low-density amorphous structure of InGaZnO₄ at 5.53 grams per cubic centimetre, O atom (bonded to 3 In and 1 Zn at 1.96 to 2.25 Å), defect-free, quenched sample 7 by HSE06 on r2SCAN geometries (remark: such values missed their lab check; a learned potential made the glass) → quadrupole coupling C_Q of ¹⁷O 1.54 MHz